Computed values

formula  space group  case  theory  remark  result  measured
Zr3Ir  I-42m  (101) surface, 12.5 Å film  r²SCAN  -  electron work function 3.82 eV  -
tetragonal Ag₃CuAl₂ intermetallic  P4mm, No. 99  (110) face, 6.4 Å film  GAM  -  electronic DOS in a window of about ±0.2 eV centered on the Fermi energy 0.335 states/eV per atom  -
SrLa3Rh8  R3m  neutral La vacancy (next to 1 La, 12 Rh and 3 Sr), 36-atom cell, from the pure elements  optB88-vdW  doubtful: it includes the strain energy of another functional's geometry  ΔE_f 3.02 eV  -
InAlN2  Pm  C substituting for N (site 2 of 8), 12.5% C  HSE  -  calculated largest gap near E_F 0.317 eV; calculated energy of the lowest unoccupied state relative to the highest occupied state 0.000 eV  Al0.5In0.5N (alloy, wurtzite, P63mc): optical gap = 2.56 eV (film, sputtered on sapphire, degenerate n-type 10^20-10^21 cm-3, Burstein-Moss shifted)
MoReS4  -  neutral Mo-on-Re antisite (site 2 of 2) in a sheet, 36-atom cell  HSE  doubtful: a missing or small moment may come from starting with too little spin, or none  electron work function 4.56 eV  -
tetragonal TiIrO₄ (titanium iridium oxide)  I4₁md, No. 109  (110) face, 9.3 Å film  GGA-PBEsol  -  electronic DOS in a window of about ±0.2 eV centered on the Fermi energy 0.556 states/eV per atom  -
PtSe2  R-3m  Bi substituting for Pt, 1 in 8  r2SCAN+rVV10+SOC  doubtful: it includes the strain energy of another functional's geometry  substitution energy E_sub 1.49 eV  -
InAl7N8  Cm  neutral Al vacancy (site 4 of 5), 32-atom cell  r²SCAN  -  mean outward displacement of first-shell atoms from the defect site 0.214 Å; maximum change in position of a host atom 0.267 Å  -
monoclinic RbCrCl₃ (rubidium chromium chloride)  C2/c, No. 15  iron at the chromium position (Fe(Cr)) (site 2 of 2), 1 in 8  HSE  not the ground state  substitution energy E_sub 0.42 eV  -
Mg3Y4Ir  P4/mmm  neutral Y vacancy (14-fold site), 32-atom cell, from the pure elements  r2SCAN+SOC  doubtful: it includes the strain energy of another functional's geometry  ΔE_f 1.77 eV  -
tetragonal Y₄ScAu₅ intermetallic  P4/mmm, No. 123  (110) face, 4.9 Å film  GGA-PBEsol  -  surface energy γ 1.11 J/m²  -
B8 AlP  -  neutral vacant phosphorus site (Va(P)), 48-atom cell  GGA-PBEsol  -  electronic DOS in a window of about ±0.4 eV centered on the Fermi energy 0.147 states/eV per atom  -
orthorhombic AgCuIn₂Bi₂ intermetallic  F222, No. 22  -  GGA-PBEsol  -  ΔE_f 0.06 eV atom⁻¹  -
monoclinic Ba₂NiB₂O₆  C2/m, No. 12  -  GGA-PBEsol  without LO-TO splitting  ω_max(Γ) 1177 cm^-1  -
Pd3AgCuAu3In4  P3m1  -  SevenNet-0 (machine-learned potential)  -  cell volume per atom 18.1 Å³/atom  -
orthorhombic Hf₂TiIrO₈ (hafnium titanium iridium oxide)  Cmm2, No. 35  (100) face, 10.0 Å film  r²SCAN  -  electron work function 6.33 eV  -